Task: estimate the DFT (PBEsol) result for HfSn3O8 (I-42m) (remark: doubtful: the cell and its end members may not have kept one structure).
Answer: formation energy referenced to the P42/nmc phases of HfO2 and SnO2 -9.846 meV atom⁻¹